DFT results

1. freestanding (-111)-oriented monoclinic HfO2 (P21/c) thin film with a thickness of 6 cation layers, bare, doped with 1 Ca for Hf and 1 O vacancy per 44 Å² cell, dopants in the outermost cation layer: r²SCAN+rVV10 (remark: this method missed its lab check) segregation energy from the film's middle (negative if favorable) -2.372 eV per Ca
2. a free-standing (100) film of 7 cation layers cut from rock salt (Fm-3m) MgO, 3×3 cell, bare, doped with 1 Ca for Mg per 79 Å² cell, dopants in the second cation layer: LDA on r²SCAN+rVV10 geometries (remark: the same calculation in r2SCAN+rVV10 missed its lab check) segregation energy from the film's middle (negative if favorable) -0.021 eV per Ca